DFT results

compound, space group, case, functional, remark, result, lab value
Zn3Sn3Se4Te2, "C2/m, No. 12", -, HSE06, -, density of states within about 0.4 eV of the Fermi energy 0.167 states/eV per atom, -
Cu2Cr3SbS8, "R-3m, No. 166", -, r²SCAN+rVV10, -, density of states within about 0.4 eV of the Fermi energy 0.256 states/eV per atom; degree of spin polarisation around EF 28.98 %; largest on-site spin moment 2.847 μ_B, -
CoPd2PtGe8, "C2, No. 5", -, AM05, -, density of states within about 0.4 eV of the Fermi energy 0.341 states/eV per atom, -
ReMo3SSe7, "Pm, No. 6", -, rev-vdW-DF2, -, density of states within about 0.4 eV of the Fermi energy 0.233 states/eV per atom, -
In2Se, "Pnnm, No. 58", at 4 GPa, HLE17, -, density of states within about 0.4 eV of the Fermi energy 0.272 states/eV per atom, -
Pt4S3Se3Te2, "Cm, No. 8", applied [100]–[010] shear of +3.6%, LDA, -, density of states within about 0.4 eV of the Fermi energy 0.333 states/eV per atom, -
Cu6GeO8, "Fm-3m, No. 225", at 6 GPa, PBEsol, -, density of states within about 0.4 eV of the Fermi energy 0.420 states/eV per atom, -
Ba3Cr2O8, "R-3m, No. 166", +1.5% isotropic strain within the (10-10) plane, PBEsol, -, density of states within about 0.4 eV of the Fermi energy 0.398 states/eV per atom; degree of spin polarisation around EF 97.99 %; largest on-site spin moment 0.700 μ_B; E(ε) − E(0) 2.706 meV/atom; average in-plane stress (σxx + σyy)/2 (tensile > 0) 1.831 GPa, -
CuO, "Cmce, No. 64", at the lattice parameters of SnO, LDA, doubtful: it relaxed to a cell whose proportions differ from the given one's by over 8%, density of states within about 0.4 eV of the Fermi energy 1.258 states/eV per atom; largest on-site spin moment 0.000 μ_B, unstrained CuO (C2/c): ordered moment 0.65 μB (for Cu)
MgRh4Al3, I4/mmm, -, MGGAC, -, density of states within about 0.4 eV of the Fermi energy 0.185 states/eV per atom, -
Al6AsS4, "Cmcm, No. 63", -, HSE06, -, density of states within about 0.4 eV of the Fermi energy 0.175 states/eV per atom, -
Hg3SnTe3S, "Cm, No. 8", -, PBEsol, -, density of states within about 0.4 eV of the Fermi energy 0.345 states/eV per atom, -
Mn2B, Fddd, +3.6% shear strain between [001] and [100], rVV10, -, density of states within about 0.4 eV of the Fermi energy 0.992 states/eV per atom, -
Pt3CuNiAl3, "I4mm, No. 107", -, mBEEF, -, density of states within about 0.4 eV of the Fermi energy 0.429 states/eV per atom, -
Mn5B2Ga, "I4/mcm, No. 140", at the lattice parameters of Mn5B2Si, PBEsol, -, density of states within about 0.4 eV of the Fermi energy 0.856 states/eV per atom; degree of spin polarisation around EF 14.74 %; largest on-site spin moment 1.279 μ_B, -
Nb2Ta2S5Se3, "P3m1, No. 156", at 3 GPa, rev-vdW-DF2, -, density of states within about 0.4 eV of the Fermi energy 0.486 states/eV per atom, -